Formula & Symmetry & System & Method & Remark & Result \\
\hline
LaSe (lanthanum monoselenide) & Fm-3m, #225 & in the LaS lattice & PET-OMat-S (machine-learned potential) & without LO-TO splitting & highest phonon wavenumber at q = 0 (without LO–TO splitting) 214 cm-1 \\
HfZn3 & Pm-3m, #221 & - & PET-OMAD-S (machine-learned potential) & - & G_Hill 51.07 GPa; E_Hill 124.8 GPa; elastic constant C11 112.7 GPa; elastic constant C12 55.80 GPa; elastic constant C44 75.53 GPa; Poisson's ratio (Voigt–Reuss–Hill average) 0.222 \\